Computed values

We ran r²SCAN on SrLaBi (Imm2) and found that its enthalpy of formation is -0.8 eV atom⁻¹.
We ran MS2 on ZrVC2 (P4/mmm) (remark: doubtful: it includes the strain energy of another functional's geometry) and found that its enthalpy of formation is -0.5 eV atom⁻¹.
When NaLi2Sb (Fm-3m) is calculated with r²SCAN, the enthalpy of formation is -0.7 eV atom⁻¹.
We ran vdW-DF2 on Sc6InSnC2 (Fm-3m) and found that its enthalpy of formation is -0.7 eV atom⁻¹.